We ran PET-OMat-S (machine-learned potential) on FeCo2S4 in C2/m, No. 12 and found that its E_form is -0.41 eV per atom.

We ran MACE-MPA-0 (machine-learned potential) on Li7TaSe6 in R3 and found that its E_form is -1.07 eV per atom.

We ran optB88-vdW on Hf3Zr5N8 in P-6m2 (P-6m2 order with 38% unlike pairs) (remark: doubtful: it includes the strain energy of another functional's geometry) and found that its E_form is -1.97 eV per atom.

Measurements on Rb2TiCl6 (Fm-3m) find a formation enthalpy of -1767 kJ/mol, or -2.035 eV/atom. We ran PET-OMat-S (machine-learned potential) on K2PtCl6-type Rb2TiCl6 and found that its E_form is -2.00 eV per atom.

When CoAg3Cu2Sn6 in P-3m1 is calculated with LDA, the E_form is -0.04 eV per atom.

We ran PET-OMat-S (machine-learned potential) on CoNi2Cu2 in I4/mmm, No. 139 and found that its E_form is 0.09 eV per atom.

We ran PBEsol+D3(BJ) on Mg2SnSiO6 in R3, No. 146 and found that its E_form is -2.55 eV per atom.

When Ca6PSbCl6 in P4/mmm is calculated with PET-OMAD-S (machine-learned potential), the E_form is -1.98 eV per atom.

We ran WC on TiMoCu in F-43m, No. 216 and found that its E_form is 1.03 eV per atom.

We ran SevenNet-l3i5 (machine-learned potential) on GaNbC2 in P6_3mc, No. 186 and found that its E_form is 0.29 eV per atom.

We ran rev-vdW-DF2 on RuNbSe4 in P-6m2 and found that its E_form is -0.51 eV per atom.

We ran AM05 on PbZnSe2 in R-3m, No. 166 and found that its E_form is -0.46 eV per atom.

We ran r2SCAN on Hg4ZnSeTe4 in I-4, No. 82 and found that its E_form is -0.27 eV per atom.

When Ti2Sb in I4/mmm, No. 139 is calculated with MACE-MPA-0 (machine-learned potential), the E_form is -0.48 eV per atom.

When Ga4Sb3Bi in Amm2, No. 38 is calculated with PET-OMAD-S (machine-learned potential), the E_form is -0.07 eV per atom.

As measured, TaSi2 (P6222) has a formation enthalpy of -28 kcal/mol, or -0.405 eV/atom (298 K). When TaSi2 in P6/mmm, No. 191 is calculated with PW91 (remark: doubtful: it includes the strain energy of another functional's geometry), the E_form is 0.08 eV per atom.